First-principles data

[r2SCAN ΔSCF] gallium mononitride (GaN), beryllium–scandium defect pair (BeGa–ScGa), charge -1, atom: Be with 4 N at 1.79 to 1.88 Å, part of the defect (remark: such values missed their lab check, which had only other elements; functionals differ on Be's initial-state shifts): initial-state contribution to the Be 1s core-level shift relative to substitutional Be on the Ga site in charge state -1 = -0.03 eV, Be 1s XPS shift due to final-state effects (referenced to beryllium substituting for gallium in the -1 charge state) = 0.00 eV
[r2SCAN ΔSCF] zinc-blende GaAs (F-43m), Be on Ga's site next to interstitial H, charge 0, atom: Be with 3 As at 2.22 to 2.23 Å, part of the defect (remark: such values missed their lab check, which had only other elements; one k-point can split like atoms by about 0.3 eV; functionals differ on Be's initial-state shifts): initial-state contribution to the Be 1s core-level shift relative to substitutional Be on the Ga site in charge state -1 = 0.49 eV, Be 1s XPS shift due to final-state effects (referenced to beryllium substituting for gallium in the -1 charge state) = 0.17 eV